DFT results

- TiV2B4 (Immm, #71): r²SCAN unscreened plasma energy of the conduction electrons 3.38 eV, minimum Drude plasma frequency over polarization directions 3.25 eV, lowest bulk plasmon energy 23.97 eV, solar absorptivity of the opaque material 43 %, VLT (10 nm film) 23 %, bandwidth of hyperbolic dispersion 0.00 eV
- Mg5Ir6Si (Immm, #71): r²SCAN ε2^inter(0.5 eV) 66, ε2^inter(0.75 eV) 29, ε2^inter(1 eV) 13, ε2^inter(1.25 eV) 7.2, ε2^inter(1.5 eV) 6.9, ε2^inter(2 eV) 12
- C13H19NO4 (P21): r2SCAN+rVV10 shifted to the HSE06 gap refractive index at 589 nm normal to the bc plane 1.61, refractive index nb at 589 nm 1.73, nc(589 nm) 1.75
- LaAuH (P4/nmm, #129): r²SCAN wavelength of the dip in reflectivity 550 nm, reflectance at the dip 30 %
- Mn2FeF8 (I-42m, #121): r2SCAN+U ε2^inter(3 eV) 1.7, ε2^inter(5 eV) 0.97
- Ba4AgZn3 (Pmm2): r²SCAN absorption cross section per unit volume of a small sphere in water from 400 to 700 nm 35 μm²/μm³, absorption cross section per unit volume of a small sphere in water from 700 to 1350 nm 6.3 μm²/μm³
- Ag2PbCl6 (C2/c): r2SCAN+rVV10 atomic volume 25.4 A^3/atom
- InCrS3 (P2_1/m, #11): r2SCAN+rVV10 in-plane effective electron mass m*e,∥ 0.99 m_e, DOS effective mass md* of the conduction band 2.6 m_e, Nc at room temperature 1e+20 cm^-3, energy separation to the next conduction band of the same spin 0.25 eV, mh 0.95 m_e, in-plane mh* 2.3 m_e
- Y2AlSi2 (P4/mbm): r²SCAN unscreened plasma energy of the conduction electrons 3.41 eV, minimum Drude plasma frequency over polarization directions 3.24 eV, lowest bulk plasmon energy 15.42 eV, solar absorptivity of the opaque material 47 %, VLT (10 nm film) 19 %, bandwidth of hyperbolic dispersion 0.00 eV
- Al2TiBr8 (Pnnm, #58): r2SCAN+U+rVV10 Pugh's ratio B/G 1.81, P-wave velocity VP 2.31 km s⁻¹, shear-wave speed cs 1.30 km s⁻¹, average sound velocity 1.45 km s⁻¹, θD 138 K, minimum phonon thermal conductivity 0.28 W/m·K
- Ce2Ni12As7 (P-6, #174): r²SCAN atomic volume 13.9 A^3/atom
- La2IrCuSn4 (Amm2, #38): r²SCAN density of states at the Fermi level with spin-orbit coupling 0.37 per eV per atom